the third transition state in the aqueous cleavage of the Si-N bond of Si(NH2)3-NHSi(CH3)3 (a cluster model of SiCN) by water (helped by H3PO4) (3 further explicit waters, etchant at 1 mol/L, associative path; at this point: H transfer) was studied in B3LYP-D4/C-PCM, where its distance between the central Si and the leaving N equals 1.716 Å and its imaginary frequency (absolute value) equals 787 cm⁻¹. the transition state of the first step of aqueous silicon–nitrogen bond cleavage by OH⁻ in the silicon nitride model compound SiF₃–NHSi(OH)₃ (3 further explicit waters, etchant at 1 mol/L, associative path; at this point: Si-O forms and H transfer) was studied in B3LYP-D4/C-PCM, where its distance between the central Si and the leaving N equals 1.673 Å, its imaginary frequency (absolute value) equals 103 cm⁻¹, its Si-O distance (forming bond) equals 2.642 Å and its bond angle between the attacking and departing groups equals 85 degrees. the third transition state in the aqueous cleavage of the Si-N bond of Si(OH)3-NH2 (a cluster model of silicon nitride) by water (helped by ethylenediamine) (3 further explicit waters, etchant at 1 mol/L, associative path; at this point: Si-N breaks) was studied in B3LYP-D4/C-PCM, where its distance between the central Si and the leaving N equals 2.435 Å and its imaginary frequency (absolute value) equals 196 cm⁻¹. Within B3LYP-D4/C-PCM, the fifth transition state in the aqueous cleavage of the Si-N bond of Si(NH2)3-NHSiH3 (a cluster model of silicon nitride) by water (helped by H3PO4) (3 further explicit waters, etchant at 1 mol/L, associative path; at this point: H transfer) is found to have a distance between the central Si and the leaving N of 1.979 Å and an imaginary frequency (absolute value) of 883 cm⁻¹. the first intermediate in the aqueous cleavage of the Si-N bond of Si(NH2)2F-NHSiH3 (a cluster model of silicon nitride) by water (helped by ethylenediamine) (3 further explicit waters, etchant at 1 mol/L, associative path; at this point: adduct) was studied in B3LYP-D4/C-PCM, where its distance between the central Si and the leaving N equals 1.744 Å, its Si-O bond length (entering group) equals 1.907 Å and its angle θ between the newly formed bond and the bond to the leaving group (LG) equals 90 degrees. the first transition state in the aqueous cleavage of the Si-N bond of Si(NHSiH3)2(NH2)-NHSiH3 (a cluster model of silicon nitride) by F⁻ (3 further explicit waters, etchant at 1 mol/L, associative path; at this point: Si-F forms) was studied in B3LYP-D4/C-PCM, where its distance between the central Si and the leaving N equals 1.731 Å, its imaginary frequency (absolute value) equals 114 cm⁻¹, its Si-F distance (forming bond) equals 2.252 Å and its bond angle between the attacking and departing groups equals 80 degrees. the ninth transition state in the aqueous cleavage of the Si-N bond of Si(NH2)3-NHSi(OH)3 (a cluster model of silicon nitride) by water (helped by H3PO4) (3 further explicit waters, etchant at 1 mol/L, associative path; at this point: H transfer) was studied in B3LYP-D4/C-PCM, where its distance between the central Si and the leaving N equals 2.003 Å and its imaginary frequency (absolute value) equals 941 cm⁻¹. Within B3LYP-D4/C-PCM, the first transition state in the aqueous cleavage of the Si-N bond of Si(NH2)(OH)2-N(SiH3)2 (a cluster model of silicon nitride) by F⁻ (3 further explicit waters, etchant at 1 mol/L, associative path; at this point: Si-F forms) is found to have a distance between the central Si and the leaving N of 1.738 Å, an imaginary frequency (absolute value) of 106 cm⁻¹, a Si-F distance (forming bond) of 2.349 Å and a bond angle between the attacking and departing groups of 81 degrees. Within B3LYP-D4/C-PCM, the intermediate in the aqueous cleavage of the Si-N bond of Si(OH)3-N(SiH3)2 (a cluster model of silicon nitride) by OH⁻ (3 further explicit waters, etchant at 1 mol/L, associative path; at this point: adduct) is found to have a distance between the central Si and the leaving N of 1.773 Å. the first transition state in the aqueous cleavage of the Si-N bond of Si(OH)3-NHSi(OH)3 (a cluster model of silicon nitride) by HF with H3O⁺ (3 further explicit waters, etchant at 1 mol/L, its parts already together, associative path; at this point: Si-F forms and 2 H transfers) was studied in B3LYP-D4/C-PCM, where its distance between the central Si and the leaving N equals 1.889 Å, its imaginary frequency (absolute value) equals 248 cm⁻¹, its Si-F distance (forming bond) equals 2.235 Å and its bond angle between the attacking and departing groups equals 175 degrees. the second transition state in the aqueous cleavage of the Si-N bond of Si(OH)3-NH2 (a cluster model of silicon nitride) by acid hydrolysis with H3O⁺ (4 further explicit waters, etchant at 1 mol/L, associative path; at this point: H transfer) was studied in B3LYP-D4/C-PCM, where its distance between the central Si and the leaving N equals 1.957 Å and its imaginary frequency (absolute value) equals 509 cm⁻¹. the second intermediate in the aqueous cleavage of the Si-N bond of Si(NH2)(OH)2-N(SiH3)2 (a cluster model of silicon nitride) by HF with H3O⁺ (3 further explicit waters, etchant at 1 mol/L, its parts already together, associative path; at this point: adduct) was studied in B3LYP-D4/C-PCM, where its distance between the central Si and the leaving N equals 1.979 Å, its Si-F bond length (entering group) equals 1.641 Å and its angle θ between the newly formed bond and the bond to the leaving group (LG) equals 87 degrees. the sixth intermediate in the aqueous cleavage of the Si-N bond of Si(NHSiH3)2F-NHSiH3 (a cluster model of silicon nitride) by water (helped by H3PO4) (3 further explicit waters, etchant at 1 mol/L, associative path; at this point: adduct) was studied in B3LYP-D4/C-PCM, where its distance between the central Si and the leaving N equals 1.951 Å, its Si-O bond length (entering group) equals 1.673 Å and its angle θ between the newly formed bond and the bond to the leaving group (LG) equals 86 degrees. Within B3LYP-D4/C-PCM, the second intermediate for Si-N bond breaking in Si3N4 wet etching by aqueous H$_{3}$PO$_{4}$ (cluster model Si(NH$_{2}$)$_{3}$-NHSiF$_{3}$) (3 further explicit waters, etchant at 1 mol/L, associative path; at this point: adduct) is found to have a distance between the central Si and the leaving N of 1.757 Å, a Si-O bond length (entering group) of 1.802 Å and an angle θ between the newly formed bond and the bond to the leaving group (LG) of 86 degrees. Within B3LYP-D4/C-PCM, the first transition state in the aqueous cleavage of the Si-N bond of Si(OH)3-NHSiF3 (a cluster model of silicon nitride) by HF with H3O⁺ (3 further explicit waters, etchant at 1 mol/L, its parts already together, associative path; at this point: Si-F forms and H transfer) is found to have a distance between the central Si and the leaving N of 1.730 Å, an imaginary frequency (absolute value) of 189 cm⁻¹, a Si-F distance (forming bond) of 2.210 Å and a bond angle between the attacking and departing groups of 81 degrees. the third intermediate in the aqueous cleavage of the Si-N bond of Si(NH2)3-N(SiH3)2 (a cluster model of silicon nitride) by water (helped by HF) (3 further explicit waters, etchant at 1 mol/L, associative path; at this point: adduct) was studied in B3LYP-D4/C-PCM, where its distance between the central Si and the leaving N equals 1.765 Å, its Si-O bond length (entering group) equals 1.651 Å and its angle θ between the newly formed bond and the bond to the leaving group (LG) equals 113 degrees. Within B3LYP-D4/C-PCM, the INT2 structure on the aqueous-phase pathway for Si–N scission of Si(NH$_{2}$)$_{3}$-NHCH$_{3}$ (a molecular model of SiCN) by the OH⁻ anion (3 further explicit waters, etchant at 1 mol/L, associative path; at this point: adduct) is found to have a distance between the central Si and the leaving N of 2.071 Å, a Si-O bond length (entering group) of 1.758 Å and an angle θ between the newly formed bond and the bond to the leaving group (LG) of 178 degrees. the third transition state in the aqueous cleavage of the Si-N bond of Si(OH)3-N(CH3)2 (a cluster model of SiCN) by water (helped by H3PO4) (3 further explicit waters, etchant at 1 mol/L, associative path; at this point: Si-N breaks and H transfer) was studied in B3LYP-D4/C-PCM, where its distance between the central Si and the leaving N equals 2.750 Å and its imaginary frequency (absolute value) equals 46 cm⁻¹. Within B3LYP-D4/C-PCM, the intermediate in the aqueous cleavage of the Si-N bond of SiF-NH at a corner of the cage Si4(NH)6, whose other corners bear H (a cluster model of silicon nitride) by HF with H3O⁺ (3 further explicit waters, etchant at 1 mol/L, its parts already together, associative path; at this point: adduct) is found to have a distance between the central Si and the leaving N of 2.162 Å. the first intermediate (IM1) in the aqueous reaction of the NH$_{2}$O⁻ ion with SiF$_{3}$-NHSiH$_{3}$ (silicon nitride cluster model, Si-N cleavage) (3 further explicit waters, etchant at 1 mol/L, associative path; at this point: adduct) was studied in B3LYP-D4/C-PCM, where its distance between the central Si and the leaving N equals 1.706 Å. the first transition state in the aqueous cleavage of the Si-N bond of Si(OSiH3)2(NH2)-NHSiH3 (a cluster model of silicon oxynitride) by HF2⁻ (3 further explicit waters, etchant at 1 mol/L, associative path; at this point: Si-F forms) was studied in B3LYP-D4/C-PCM, where its distance between the central Si and the leaving N equals 1.688 Å, its imaginary frequency (absolute value) equals 57 cm⁻¹, its Si-F distance (forming bond) equals 2.600 Å and its bond angle between the attacking and departing groups equals 75 degrees. Within B3LYP-D4/C-PCM, the third transition state for Si–N bond breaking in silicon nitride wet etching by aqueous NH$_{3}$ (cluster model Si(NH$_{2}$)$_{3}$-NHSiH$_{3}$) (3 further explicit waters, etchant at 1 mol/L, associative path; at this point: Si-N breaks and H transfer) is found to have a distance between the central Si and the leaving N of 2.168 Å and an imaginary frequency (absolute value) of 850 cm⁻¹. the gas-phase reaction HfCl4 + cyclo[NHSiH2NHSiH2] → Hf(NHSiH2NHSiH2Cl)Cl3 (second reactant: a molecular model of a silazane ring of two Si; surface modeled: silicon nitride) was studied in ωB97X-D3(BJ) (remark: a structure keeps a stray imaginary mode), where its Si–N interatomic distance for the bond undergoing reaction in the second reactant equals 1.73 Å, its Mayer bond order of the second reactant's reacting silicon–nitrogen bond equals 1.05 and its net atomic charge of the reacting Si in reactant 2 by Hirshfeld partitioning equals 0.42 e. Within B3LYP-D4/C-PCM, the third transition state for Si–N bond breaking in silicon nitride wet etching by aqueous H$_{3}$PO$_{4}$ (cluster model Si(NH$_{2}$)(OH)$_{2}$-N(SiH$_{3}$)$_{2}$) (3 further explicit waters, etchant at 1 mol/L, associative path; at this point: Si-N breaks) is found to have a distance between the central Si and the leaving N of 2.454 Å and an imaginary frequency (absolute value) of 169 cm⁻¹. Within B3LYP-D4/C-PCM, the second intermediate in the aqueous cleavage of the Si-N bond of Si(NH2)2(OH)-NH2 (a cluster model of silicon nitride) by F⁻ (3 further explicit waters, etchant at 1 mol/L, associative path; at this point: adduct) is found to have a distance between the central Si and the leaving N of 2.043 Å, a Si-F bond length (entering group) of 1.723 Å and an angle θ between the newly formed bond and the bond to the leaving group (LG) of 176 degrees. the fifth transition state in the aqueous cleavage of the Si-N bond of SiF3-N(SiH3)2 (a cluster model of silicon nitride) by F⁻ with NH4⁺ (3 further explicit waters, etchant at 1 mol/L, its parts already together, associative path; at this point: Si-N breaks) was studied in B3LYP-D4/C-PCM, where its distance between the central Si and the leaving N equals 2.642 Å and its imaginary frequency (absolute value) equals 72 cm⁻¹. Within B3LYP-D4/C-PCM, the first transition state for cleavage of the Si-N bond in the silicon nitride cluster model Si(NH$_{2}$)$_{3}$-N(SiH$_{3}$)$_{2}$ by aqueous H$_{2}$PO$_{4}$⁻ (3 further explicit waters, etchant at 1 mol/L, associative path; at this point: Si-O forms) is found to have a distance between the central Si and the leaving N of 1.734 Å, an imaginary frequency (absolute value) of 92 cm⁻¹, a Si-O distance (forming bond) of 2.251 Å and a bond angle between the attacking and departing groups of 80 degrees. Within B3LYP-D4/C-PCM, the second intermediate in the aqueous cleavage of the Si-N bond of Si(SiH3)(NH2)2-NHSiH3 (a cluster model of silicon-rich nitride) by F⁻ (3 further explicit waters, etchant at 1 mol/L, associative path; at this point: adduct) is found to have a distance between the central Si and the leaving N of 2.056 Å, a Si-F bond length (entering group) of 1.740 Å and an angle θ between the newly formed bond and the bond to the leaving group (LG) of 178 degrees. Within ωB97X-D3(BJ), gaseous Si(NMe2)2(NEtMe)⁺ (singlet, cation of: bis(dimethylamido)(ethylmethylamido)silicon) is found to have a centre-to-ligand Si–N distance of 1.654 Å and a N–Si–N angle of 120 degrees. Within B3LYP-D4/C-PCM, the second transition structure in the reaction where the HF$_{2}$⁻ anion cleaves the Si–N bond of Si(NHSiH$_{3}$)$_{3}$–NH$_{2}$ (a molecular model of silicon nitride) in water (3 further explicit waters, etchant at 1 mol/L, associative path; at this point: Si-N breaks) is found to have a distance between the central Si and the leaving N of 2.692 Å and an imaginary frequency (absolute value) of 108 cm⁻¹. Within B3LYP-D4/C-PCM, the third transition state in the aqueous cleavage of the Si-N bond of Si(NH2)3-NH2 (a cluster model of silicon nitride) by H3PO4 with H3O⁺ (3 further explicit waters, etchant at 1 mol/L, its parts already together, associative path; at this point: Si-O forms) is found to have a distance between the central Si and the leaving N of 1.930 Å, an imaginary frequency (absolute value) of 112 cm⁻¹, a Si-O distance (forming bond) of 2.365 Å and a bond angle between the attacking and departing groups of 90 degrees. the intermediate that forms as the OH⁻ ion splits the Si–N bond of an aqueous Si(OH)$_{3}$-NHBH$_{2}$ cluster used to model SiBN (3 further explicit waters, etchant at 1 mol/L, associative path; at this point: adduct) was studied in B3LYP-D4/C-PCM, where its distance between the central Si and the leaving N equals 1.866 Å.